bare Ru(10-10), reaction MoO2Cl2 → MoO2Cl* + Cl* at a full inhibitor layer of (dimethylamino)trimethylsilane (bound by SiMe3(NMe2) → SiC5H14N* + ½ H2; 2.2 per nm²), less one molecule per cell,, 0.92 nm² cell, gas at 10 Pa by transition-state theory on r²SCAN+rVV10 (remark: not checked against measurements; its electronic state is in doubt; r2SCAN+rVV10's magnetism here may be an artefact; with estimated vibrations) → log10 kr (reverse reaction, kr in s⁻¹) at 400 °C 9.4
TiN (100), bare, reaction TiCl4 → TiCl3* + Cl* at a full inhibitor layer of acetylacetone (enol) (bound by Hacac → C5H7O2* + ½ H2; 3.4 per nm²), less one molecule per cell,, 1.78 nm² cell, gas at 10 Pa by transition-state theory on rev-vdW-DF2//r²SCAN+rVV10 (remark: not checked against measurements; from a constrained structure, not a true saddle; the rate leaves out the wait in a deeper state, so may be far too fast; the top may be a constrained point on the way into the layer; with estimated vibrations) → log10 kr (reverse reaction, kr in s⁻¹) at 250 °C -10.0, base-10 logarithm of the reactive sticking coefficient, 250 °C -1.0
bare W(110) slab, reaction C4H9S* + NH3 → BuSH + NH2* at a full inhibitor layer of butanethiol (bound by BuSH → C4H9S* + ½ H2; 6.1 per nm²), 1.48 nm² cell, gas at 10 Pa by transition-state theory on optB88-vdW//r²SCAN+rVV10 (remark: r2SCAN+rVV10 missed its lab check on layers' densities and losses) → log10 kr (reverse reaction, kr in s⁻¹) at 250 °C 7.1, activation energy from the local Arrhenius slope for gaseous product desorption at 250 °C 1.09 eV, log10 of the desorption rate constant of the gaseous product in s⁻¹ at 250 °C 8.0, base-10 logarithm of the reactive sticking coefficient, 250 °C -15.3
bare Co(0001) slab, reaction Mo(PhEt)2 → Mo(PhEt)* + PhEt* (Mo(PhEt)2 = bis(ethylbenzene)molybdenum), 1.47 nm² cell, gas at 10 Pa by transition-state theory on r²SCAN+rVV10 (remark: this method missed its lab check on sticking probabilities; from a constrained structure, not a true saddle; with estimated vibrations) → log10 kr (reverse reaction, kr in s⁻¹) at 250 °C -0.2